Simulation summary

Compound, Symmetry, System, Method, Remark, Result
Sc4RuZn, P4/mmm, "(110) surface, 9.1 Å film", hybrid DFT (HSE06), doubtful: it includes the strain energy of another functional's geometry, surface energy 1.5 J/m2
LaRh3B, Pm-3m, "Al substituting for B, 25% Al", rSCAN, -, density of states within about 0.4 eV of the Fermi level 0.644 states/eV per atom
YAu, Cmcm, "(100) face, film 11.1 angstroms in thickness", r²SCAN+SOC, -, work function 3.3 eV
Nb5V, C2/m, "(110) surface, 12.2 Å film", DFT (r2SCAN), -, mean distance to the nearest neighbour 2.656 Å; distance between the film's outermost nuclei 10.93 Å; shortest distance between two atoms 2.596 Å
TiPt4S10, P-3m1, "neutral platinum monovacancy (site 1 of 2), supercell size: 45 atoms", r²SCAN+D3(BJ), -, mean outward shift of the defect site's first shell of neighbours 0.129 Å; largest shift of a host atom 0.278 Å
LaSeCl, Pnma, "(100) surface, 7.5 Å film", hybrid DFT (HSE06), -, computed band gap 2.5 eV
InGa2AlSb4, P-4m2, "neutral gallium monovacancy, supercell size: 32 atoms", r²SCAN50, -, computed widest gap near the Fermi level 1.025 eV; computed gap between filled and empty levels 0.000 eV
MgVO3, Cmcm, "W substituting for V, 1 in 8", AM05, doubtful: it includes the strain energy of another functional's geometry, substitution energy 3.2 eV
Ga8PAs6Sb, Pm, "selenium dopant on an arsenic site (site 6 of 6), sublattice concentration 1/12", SevenNet-0 (machine-learned potential), -, substitution energy -0.4 eV
Hf2TaS5Te, P3m1, "niobium dopant on a hafnium site (6-fold site), sublattice concentration 1/8", r²SCAN+D3(BJ), -, density of states within about 0.4 eV of the Fermi level 0.396 states/eV per atom
Ti2ZnN, P63/mmc, -, hybrid DFT (HSE06), -, density of states within about 0.2 eV of the Fermi level 0.327 states/eV per atom
WSSe, P-6m2, "iodine dopant on a sulfur site, sublattice concentration 1/8", HSE06+D3(BJ), doubtful: it includes the strain energy of another functional's geometry, substitution energy 2.6 eV
cadmium metaniobate, P-31m, -, DFT (PBEsol), -, computed band gap 2.9 eV
HfTiCu, P4/nmm, -, r²SCAN+D3(BJ)-ATM, -, density of states within about 0.2 eV of the Fermi level 0.496 states/eV per atom
TiCuSn4, P4/mcc, "niobium dopant on a titanium site, sublattice concentration 1/4", PET-OMAD-S (machine-learned potential), -, substitution energy 0.3 eV
LaGaSe2, Cmcm, -, PET-MAD-S 1.6 (machine-learned potential), -, volume 28 Å³/atom